Formula	Space group	Case	Theory	Remark	Result
Ir3Rh5	P4/mmm	(110) surface, 5.7 Å film	HISS	-	E_vac − EF 5.12 eV
YPdNiIn	-	(110) film, about 9 Å thick, with Pb for the outermost In	r²SCAN	-	DOS within ~0.2 eV of EF 0.652 states/eV per atom
LaZnIn	P63mc	Mg substituting for Zn, 1 in 8	r²SCAN	-	unit-cell parameter a 4.805 Å; unit-cell parameter c 7.853 Å; average distance from the impurity site to the 10 nearest atoms 3.269 Å; change in cell volume per atom 1.440 %
In3Al2P4As	Imm2	(010) surface, 6.1 Å film	HSE	-	ionization energy 5.52 eV
Mo2Mn2VCo	C2/m	-	PET-OMat-S (machine-learned potential)	-	volume per atom 12.7 A^3/atom
ZrPt2S2Te4	P3m1	I substituting for S (IS) (site 2 of 2), 1-in-8 replacement	DFT-LDA	-	DOS within ~0.4 eV of EF 0.429 states/eV per atom
Ti3SiC	Pnma	(0 0 1) slab, thickness t = 11.8 Å	r²SCAN	-	average nearest-neighbor distance ⟨dNN⟩ 2.185 Å; z_max − z_min of the slab's atomic positions 10.68 Å; shortest interatomic distance 2.023 Å
WMo3Se2Te6	Cm	neutral vacant Se site (VSe) (site 1 of 2), 24-atom cell, μi = μi(pure element)	r²SCAN+rVV10	-	ΔEf 3.65 eV
TiNb7	I4/mmm	W substituting for Nb (WNb) (site 1 of 3), 1-in-28 replacement	r²SCAN+SOC	-	DOS within ~0.4 eV of EF 1.428 states/eV per atom
Nb4Fe2NiPtSn4	I-4	-	GGA-PBEsol	-	hole effective mass (harmonic mean over directions) 1.120 m0; Voigt–Reuss–Hill shear modulus 74.14 GPa; Young's modulus E in the Hill approximation 194.2 GPa; frequency of the highest optical mode at Γ in the computed cell 281.5 cm^-1; energy of mixing ΔE_mix (reference states: Nb2FePtSn2 and Nb2FeNiSn2, both in space group I-42d) 6.130 meV atom⁻¹; VRH Poisson's ratio 0.309
Zn3Si2GeC3S3	P31m	-	GGA-PBEsol	-	electron effective mass 0.37 m0
Sc5In3N8	Fmm2	neutral N self-interstitial (N_i), 48 atoms/cell	r²SCAN	-	cell spin magnetic moment 1 μ_B; largest on-site spin moment 0.209 μ_B
RaGa2Br6	R3	sheet, 2 layers	rev-vdW-DF2	-	calculated E_gap 3.16 eV
PbHg4Se5	Imm2	(100) surface, 4.4 Å film	r²SCAN	-	conduction band minimum below the vacuum level 3.93 eV
LaYNb2O8	I-4	-	LAK	doubtful: it includes the strain energy of another functional's geometry	energy of mixing ΔE_mix (reference states: LaNbO4 and YNbO4, both in space group I41/a) 14.31 meV atom⁻¹
CaAlF6	Fm-3m	neutral Ca-on-Al antisite, 32-atom cell	vdW-DF-cx	-	DOS within ~0.4 eV of EF 1.237 states/eV per atom